Computed values

With DFT-PBEsol, we obtain for SbBO3 in P2_1/c, #14 a ΔEf of -1.84 eV/atom.